Computed values

crystal & space group & case & functional & remark & maximum zone-center phonon frequency (no LO-TO splitting) [cm⁻¹] \\
\hline
BaNiZn & #194 & - & MACE-MPA-0 (machine-learned potential) & without LO-TO splitting & 144 \\
BaIrNiCu & #160 & (0001)-plane biaxial strain: +1.6% & PBEsol & without LO-TO splitting & 226 \\